{"formula": "ZrTiAuN", "sg": "Cmcm", "xc": "DFT-r2SCAN", "formation energy [eV/atom]": -1.34}